- IrO₂ [P4₂/mnm], Iᵢ diffusion, in the fastest direction, along [001]: r2SCAN+rVV10 + harmonic transition-state theory on rescaled r2SCAN geometries and vibrations (remark: not checked against measurements; the small cell strains the interstitial, raising its energy; in at least one functional the barrier is too small to resolve; most of the impurity would be trapped at vacancies, so a measured diffusivity would be lower; reaching this path from the most stable site may cost more) log10 of the diffusivity in m²/s (100 °C) -8.5, log10 of the diffusivity in m²/s (400 °C) -7.8, log10 of the diffusivity in m²/s (800 °C) -7.5, activation energy of diffusion (Arrhenius slope at 400 °C) 0.11 eV, log10 of the diffusion prefactor D0 in m²/s (400 °C) -7.0
- TiSi [Pnma], Pᵢ diffusion, in the fastest direction, along [010]: RPBE + harmonic transition-state theory on rescaled r2SCAN geometries and vibrations (remark: not checked against measurements; most of the impurity would be trapped at vacancies, so a measured diffusivity would be lower) log10 of the diffusivity in m²/s (100 °C) -25.6, log10 of the diffusivity in m²/s (400 °C) -17.2, log10 of the diffusivity in m²/s (800 °C) -13.3, activation energy of diffusion (Arrhenius slope at 400 °C) 1.40 eV, log10 of the diffusion prefactor D0 in m²/s (400 °C) -6.7